| Formula | System | Functional | Average nearest-neighbour interatomic distance [Å] | Shortest Ti–neighbor distance in the first coordination shell [Å] | First-shell Ti bond distance (max.) [Å] |
|---|---|---|---|---|---|
| NiAs-type STi | +3% axial strain along [11-20] at fixed cross-section | DFT-PBEsol | 2.462 | 2.462 | 2.476 |